Simulation summary

## HfTiC2(110) slab in No. 123, film thickness 4.5 Å
DFT-PBEsol results
mean nearest-neighbour (NN) spacing: 2.131 Å
film thickness (nucleus to nucleus): 2.251 Å
shortest nearest-neighbor distance: 2.026 Å

## Ga2AsSb(11-20) slab in No. 156, film thickness 10.6 Å
DFT-r2SCAN results
mean nearest-neighbour (NN) spacing: 2.486 Å
film thickness (nucleus to nucleus): 9.099 Å
shortest nearest-neighbor distance: 2.399 Å

## platinum dibismuthide(100) slab in No. 139, film thickness 5.1 Å
DFT-PBEsol results
mean nearest-neighbour (NN) spacing: 2.851 Å
film thickness (nucleus to nucleus): 2.996 Å
shortest nearest-neighbor distance: 2.797 Å

## VMoAs2(10-10) slab in No. 164, film thickness 5.7 Å
DFT-PBE results
mean nearest-neighbour (NN) spacing: 2.542 Å
film thickness (nucleus to nucleus): 4.827 Å
shortest nearest-neighbor distance: 2.530 Å

## Ca2SeTe(11-20) slab in No. 160, film thickness 4.7 Å
DFT-r2SCAN results
mean nearest-neighbour (NN) spacing: 2.798 Å
film thickness (nucleus to nucleus): 3.012 Å
shortest nearest-neighbor distance: 2.735 Å

## WMoB4 in R3m, (11-20) surface, 4.5 Å film
DFT-PBEsol results
mean nearest-neighbour (NN) spacing: 1.887 Å
film thickness (nucleus to nucleus): 3.102 Å
shortest nearest-neighbor distance: 1.657 Å

## delta-Ni2Al3(10-10) slab, film thickness 3.5 Å
DFT-PBE results
mean nearest-neighbour (NN) spacing: 2.398 Å
film thickness (nucleus to nucleus): 2.264 Å
shortest nearest-neighbor distance: 2.395 Å

## disilicon dinitride oxide, thin (010)-oriented layer, thickness ~8 Å, Sb replacing the outermost N atoms
DFT-PBEsol results
mean nearest-neighbour (NN) spacing: 1.756 Å
thickness d from the bottommost to the topmost atom: 8.986 Å
minimum distance d_min from a substitution site to any atom in the rest of the slab: 2.452 Å

## InAlAsSb(11-20) slab in No. 160, film thickness 3.9 Å
DFT-PBEsol results
mean nearest-neighbour (NN) spacing: 2.527 Å
film thickness (nucleus to nucleus): 3.496 Å
shortest nearest-neighbor distance: 2.411 Å

## B2NP in R3m, (11-20) surface, 4.3 Å film
DFT-PBEsol results
mean nearest-neighbour (NN) spacing: 1.610 Å
film thickness (nucleus to nucleus): 3.603 Å
shortest nearest-neighbor distance: 1.447 Å

## silicon(IV) oxide(010) slab in No. 33, film thickness 7.1 Å
DFT-PBE results
mean nearest-neighbour (NN) spacing: 1.600 Å
film thickness (nucleus to nucleus): 6.146 Å
shortest nearest-neighbor distance: 1.533 Å

## TaW2N3(10-10) slab in No. 189, film thickness 4.3 Å
DFT-PBEsol results
mean nearest-neighbour (NN) spacing: 2.084 Å
film thickness (nucleus to nucleus): 2.705 Å
shortest nearest-neighbor distance: 2.045 Å